Calculated properties

V10NiPt (P-1) by HSE12 (remark: doubtful: the cell and its end members may not have kept one structure) → excess enthalpy over a mechanical mixture of C2/m V5Pt and C2/m V5Ni -1.389 meV/atom